Within optB88-vdW//rev-vdW-DF2, the reaction MoOCl4* → MoOCl3* + Cl* on Mo(321) precovered with 5.4 Al per nm² (1.11 nm² cell) (remark: the same calculation in rev-vdW-DF2 missed its lab check on clean surfaces' barriers) is found to have an energy of the transition state relative to the gas-phase reactant of -5.19 eV and an energy of the transition state less that on the clean surface, both relative to the gas of 1.53 eV.
the Ni(CO)4* → Ni(CO)3* + CO* step on a mixed Ni/Si-terminated NiSi(111) slab carrying 3.5 co-adsorbed CH3 per nm² (A = 1.16 nm²) was studied in RPBE//rev-vdW-DF2 (remark: the layer rearranges into a higher form than its reference, and a lower one may exist), where its energy of the transition state relative to the gas-phase reactant equals 1.57 eV.
Si3H8(ads) → SiH3SiH2(ads) + SiH3(ads) on CoSi2(111) (Si termination, Cl precoverage 9.0 nm⁻²) (A = 1.12 nm²) was studied in RPBE//rev-vdW-DF2 (remark: the surface itself rearranges; may include a further rebuilding of the surface; only an estimate, as no saddle converged; the top lies below the separated reactants or products), where its energy of the transition state relative to the gas-phase reactant equals 3.06 eV.
the reaction Si3H8* → SiH3SiHSiH3* + H* on Ni-terminated δ-Ni2Si(100) (axes b < a < c) precovered with 2.9 PF3 per nm² (1.05 nm² cell) was studied in optB88-vdW//rev-vdW-DF2 (remark: the same calculation in rev-vdW-DF2 missed its lab check on clean surfaces' barriers; the layer rearranges into a higher form than its reference, and a lower one may exist), where its energy of the transition state relative to the gas-phase reactant equals -2.77 eV and its energy of the transition state less that on the clean surface, both relative to the gas equals -0.03 eV.
the reaction Rh(EtCp)(chd)* → Rh(cyclo[CH2CHCHCHCHCH])(EtCp)* + H* on Rh(211) precovered with 7.9 NH per nm² (1.78 nm² cell, chd: 1,3-cyclohexadiene) was studied in RPBE//rev-vdW-DF2, where its energy of the transition state relative to the gas-phase reactant equals 2.24 eV.
the Co(CO)3(NO)* → Co(CO)3* + NO* step on a mixed Al/Co-terminated CoAl(110) slab carrying 3.3 co-adsorbed C2H5 per nm² (A = 0.91 nm²) was studied in r²SCAN+rVV10//rev-vdW-DF2 (remark: the same calculation in rev-vdW-DF2 missed its lab check on clean surfaces' barriers; the barrier may be too high, as the path starts above the reactants' lowest state; the energy of spin polarization is rev-vdW-DF2's; the program warned about an electronic state; the slab's lower magnetic state isn't used), where its energy of the transition state relative to the gas-phase reactant equals -2.56 eV.
Within rev-vdW-DF2, *(CH3)3CNH2 → *CH3C(CH2)(CH3)NH2 + *H on CH2CHCHCH2*-precovered Ru(0001), 2.0 CH2CHCHCH2* nm⁻² (A = 1.02 nm²) (remark: this method missed its lab check on clean surfaces' barriers; any barrier to entering the layer is left out) is found to have an energy of the transition state relative to the gas-phase reactant of -0.30 eV.
the reaction Ir(EtCp)(chd)* → Ir(cyclo[CH2CHCHCHCHCH])(EtCp)* + H* on Ir(211) precovered with 7.7 NH per nm² (1.82 nm² cell, chd: 1,3-cyclohexadiene) was studied in RPBE//rev-vdW-DF2, where its energy of the transition state relative to the gas-phase reactant equals 2.84 eV.
Within RPBE//rev-vdW-DF2, the reaction Ru(C6H6)(chd)* → Ru(chd)* + C6H6* on Al-terminated RuAl(100) precovered with 16.1 H per nm² (1.61 nm² cell, chd: 1,3-cyclohexadiene) (remark: any barrier to entering the layer is left out; DFT didn't follow the whole path) is found to have an energy of the transition state relative to the gas-phase reactant of 1.19 eV.
Within RPBE//rev-vdW-DF2, the reaction Al(CH3CH(CH2)CH3)2(Me-amd)* → Al(CH3CH(CH2)CH3)2* + Me-amd* on Al/Cu-terminated θ-CuAl2(101) (Me-amd: N,N'-dimethylacetamidinate) is found to have an energy of the transition state relative to the gas-phase reactant of 0.59 eV.
Within r²SCAN+rVV10//rev-vdW-DF2, the reaction TiI4* → TiI3* + I* on Al-terminated γ-TiAl(110) precovered with 8.8 CH3 per nm² (1.37 nm² cell) (remark: the same calculation in rev-vdW-DF2 missed its lab check on clean surfaces' barriers; the layer has a lower arrangement that the search missed; the surface itself rearranges; the energy of spin polarization is rev-vdW-DF2's; counts from the reactant's rearranged layer; the search may have missed a lower arrangement of the layer; may include a further rebuilding of the surface; the layer is metastable; any barrier to entering the layer is left out; the slab's lower magnetic state isn't used; DFT didn't follow the whole path) is found to have an energy of the transition state relative to the gas-phase reactant of -0.29 eV.
the SiH3CH3* → CH3* + SiH3* step on Si-terminated C54 TiSi2(111) at an Ti pre-coverage of 17.6 nm⁻² (A = 1.36 nm²) was studied in optB88-vdW//rev-vdW-DF2 (remark: the same calculation in rev-vdW-DF2 missed its lab check on clean surfaces' barriers; the barrier may be far too high, as the path may not begin at the reactant's lowest pose; the program warned about an electronic state; the path may rise further; only an estimate, as no saddle converged; further bonds break past the saddle), where its energy of the transition state relative to the gas-phase reactant equals -0.53 eV.
Within optB88-vdW//rev-vdW-DF2, MoBr4* dissociation to MoBr3* + Br* on the (112) face of Si-terminated tetragonal MoSi2 carrying 6.5 CH3 per nm² (A = 1.24 nm²) (remark: the same calculation in rev-vdW-DF2 missed its lab check on clean surfaces' barriers; the layer has a lower arrangement that the search missed; the surface itself rearranges; the layer rearranges into a higher form than its reference, and a lower one may exist; may include a further rebuilding of the surface) is found to have an energy of the transition state relative to the gas-phase reactant of 0.64 eV.
the reaction SiBr3Cl* → SiBr3* + Cl* on Si-terminated HfSi(210) (axes b < c < a) was studied in RPBE//rev-vdW-DF2 (remark: the path may rise further; only an estimate, as no saddle converged; further bonds break past the saddle), where its energy of the transition state relative to the gas-phase reactant equals 0.15 eV.
Within optB88-vdW//rev-vdW-DF2, the reaction Al(C2H5)2(Cp)* → Al(C2H5)2* + (Cp)* on Al-terminated Ni2Al3(10-11) (remark: the same calculation in rev-vdW-DF2 missed its lab check; the barrier may be too low, as DFT didn't follow the whole path) is found to have an energy of the transition state relative to the gas-phase reactant of -1.77 eV.
the AlCl* → Al* + Cl* step on Al/Rh-terminated RhAl(110) carrying a preadsorbed oxygen density of 8.9 per nm² (A = 1.01 nm²) was studied in optB88-vdW//rev-vdW-DF2 (remark: the same calculation in rev-vdW-DF2 missed its lab check on clean surfaces' barriers; the saddle has no imaginary mode on a rigid slab; the surface itself rearranges; the layer rearranges into a higher form than its reference, and a lower one may exist; may include a further rebuilding of the surface; any barrier to entering the layer is left out), where its energy of the transition state relative to the gas-phase reactant equals -2.93 eV.